First-principles data

Task: estimate the DFT-PBEsol result for the (001) face of CaRhSn₂ intermetallic (Cmcm, orthorhombic) (11.2 Å thick film).
Answer: surface energy per unit area 1.06 J m⁻²

Task: estimate the DD-RSH-CAM result for Fr₂AgSbCl₆ (Fm3̄m, cubic).
Answer: calculated widest DOS gap near the Fermi level E_F 3.350 eV and calculated occupied-unoccupied gap 3.350 eV